Simulation summary

Within r2SCAN+rVV10, the band of the rock of CH3 bonded to Si (mixed with the antisymmetric Si-C stretch of CH3 bonded to Si; the lower in wavenumber of 2 such; 4 modes per cell) at the reacting site after the step SiMe3(NMe2) → SiMe3* + NMe2* on bare Cu(110) (1.1 nm² cell) (remark: not checked against measurements; the product may have lower forms) is found to have a surface-normal component of the infrared intensity per cell of 0.8 km/mol.
The band of the C-H stretch of CH3 bonded to N (the 3rd highest in wavenumber of 3 such; one mode per cell) at the reacting site after the step N-H* + Hf(NMe2)4 → N-Hf(NMe2)3* + HNMe2 on NH2/NH-terminated amorphous Si3N4 (4.3 NH2/nm², 4.3 NH/nm²) (slab model with a cell area of 1.2 nm²) was studied in r2SCAN+rVV10 (remark: not checked against measurements; one small patch, and a learned potential made the glass; the product may have lower forms), where its surface-normal component of the infrared intensity per cell equals 0.0 km/mol.
Within HSE06-D3(BJ), the band of the Si-O stretch of O bonded to Hf and Si (mixed with the antisymmetric Hf-O stretch of O bonded to Hf and Si; the lower in wavenumber of 2 such; one mode per cell) at the reacting site after the step (O)2HfCl2* + H2O → (O)2HfCl(OH)* + HCl (earlier: HfCl4 binds at O-H and loses Cl as HCl, then the grafted group loses Cl as HCl to another O-H) on OH-terminated amorphous SiO2 (4.1 OH nm⁻²) (slab model with a cell area of 1.5 nm²) (remark: not checked against measurements; one small patch, and a learned potential made the glass; the product may have lower forms) is found to have a surface-normal component of the infrared intensity per cell of 59 km/mol.
Within DFT-PBEsol, the band of the torsion of CH3 bonded to three Ru (one mode per cell) at the reacting site after the step AlMe3 → AlMe2* + Me* on p(2×2)-O on Ru(0001) at a quarter monolayer in hcp hollows (slab model with a cell area of 1.0 nm²) (remark: not checked against measurements; the product may have lower forms) is found to have a surface-normal component of the infrared intensity per cell of 0.0 km/mol.
The band of the Hf-O stretch of OH bonded to two Hf (one mode per cell) at the reacting site after the step O-MoF5* + H2O → O-MoF4(OH)* + HF (earlier: MoF6 binds at O-H and loses F as HF) on hydroxylated (-111) face of monoclinic-phase HfO2 with singly coordinated OH at 2.3 nm⁻² and bridging OH at 2.3 nm⁻² (slab model with a cell area of 1.3 nm²) was studied in r2SCAN+rVV10 (remark: not checked against measurements; other bonds also changed, which the equation doesn't show; the product may have lower forms; less sure, as it couples to atoms that were held), where its surface-normal component of the infrared intensity per cell equals 0.1 km/mol.
Within rev-vdW-DF2, the band of the rock of CH3 bonded to N (mixed with the antisymmetric N-C stretch of CH3 bonded to N; the 4th highest in wavenumber of 4 such; one mode per cell) at the reacting site before the step NMe2* → MeN=CH2* + H* (earlier: NMe2 is adsorbed alone) on clean Mo(110) surface (slab model with a cell area of 1.1 nm²) (remark: not checked against measurements) is found to have a surface-normal component of the infrared intensity per cell of 0.0 km/mol.
The band of the bend of CH bonded to two C (mixed with the C-C stretch of CH bonded to two C; the highest in wavenumber of 7 such; one mode per cell) at the reacting site after the step Si-H* + CoCp2 → Si-C5H5* + CoH(C5H5) on H-saturated Si(100)-2×1 (two H per dimer, one on each Si) (slab model with a cell area of 1.2 nm²) was studied in DFT-PBEsol (remark: not checked against measurements; the product may have lower forms; rough, from few k-points), where its infrared intensity per cell, sum of the two in-plane polarizations equals 4.6 km/mol.
The band of the Ga-N stretch of N bonded to three Ga and Hf (mixed with the antisymmetric Hf-N stretch of N bonded to three Ga and Hf; symmetric Ga-N stretch of N bonded to three Ga and Hf; the lower in wavenumber of 2 such; one mode per cell) at the reacting site after the step HfCl4 → HfCl3* + Cl* on clean GaN(10-10) slab (slab model with a cell area of 1.0 nm²) was studied in DFT-PBEsol (remark: not checked against measurements; the product may have lower forms; rough, from few k-points), where its infrared intensity per cell, sum of the two in-plane polarizations equals 30 km/mol.
The band of the umbrella of CH3 bonded to C (2 modes per cell) at the reacting site after the step ZnEt2 → ZnEt* + Et* on clean Ir(111) surface (slab model with a cell area of 1.0 nm²) was studied in rev-vdW-DF2 (remark: not checked against measurements; the product may have lower forms), where its surface-normal component of the infrared intensity per cell equals 2.6 km/mol.
Within r2SCAN+rVV10, the band of the antisymmetric deformation of CH3 bonded to Si (6 modes per cell) at the reacting site after the step O-H* + SiMe3(NMe2) → O-SiMe3* + HNMe2 on OH-terminated amorphous InGaZnO4 (6.9 OH nm⁻²) (slab model with a cell area of 1.2 nm²) (remark: not checked against measurements; one small patch, and a learned potential made the glass; the product may have lower forms) is found to have a surface-normal component of the infrared intensity per cell of 4.4 km/mol.
Within r2SCAN+rVV10, the band of the antisymmetric N-H stretch of weakly hydrogen-bonded NH2 bonded to Al (4 modes per cell) at the reacting site after the step N-H* + MoO2Cl2 → N-MoO2Cl* + HCl on AlN(10-10), with one NH2 on each top Al and one H on each top N (0.9 nm² cell) (remark: not checked against measurements; the product may have lower forms) is found to have a surface-normal component of the infrared intensity per cell of 5.6 km/mol.
Within r2SCAN+rVV10, the band of the rock of CH3 bonded to N (mixed with the antisymmetric deformation of CH3 bonded to N; the highest in wavenumber of 3 such; 4 modes per cell) at the reacting site after the step Hf(NMe2)4 → Hf(NMe2)3* + NMe2* on clean Al(111) surface (slab model with a cell area of 1.1 nm²) (remark: not checked against measurements; the product may have lower forms) is found to have a surface-normal component of the infrared intensity per cell of 12 km/mol.
The band of the antisymmetric Si-H stretch of SiH3 bonded to Si (4 modes per cell) at the reacting site after the step Si2H6(g) → SiH3* + SiH3* (at the two atoms of one dimer (bare Si and bare Si)) on Si0.75Ge0.25(001)-(2×1) with all other surface sites capped by H (slab model with a cell area of 2.4 nm²) was studied in DFT-PBEsol (remark: not checked against measurements; the product may have lower forms; rough, from few k-points), where its infrared intensity per cell, sum of the two in-plane polarizations equals 340 km/mol.
Within rev-vdW-DF2, the band of the bend of OH bonded to two Al (the 4th highest in wavenumber of 4 such; one mode per cell) at the reacting site before the step Ru(chd)(CO)3 → Ru(chd)(CO)2* + CO (chd = 1,3-cyclohexadiene) on hydroxylated α-Al2O3(0001), with 15.3 bridging OH per nm² (1.4 nm² cell) (remark: not checked against measurements; less sure, as it couples to atoms that were held) is found to have a surface-normal component of the infrared intensity per cell of 5.1 km/mol.
Within rev-vdW-DF2, the band of the Ge-P stretch of PH2 bonded to Ge (one mode per cell) at the reacting site after the step PH3(g) → PH2* + H* (at the two atoms of one dimer (bare Ge and bare Ge)) on clean 2×1-reconstructed Ge(001) surface (slab model with a cell area of 2.6 nm²) (remark: not checked against measurements; the product may have lower forms) is found to have a surface-normal component of the infrared intensity per cell of 1.1 km/mol.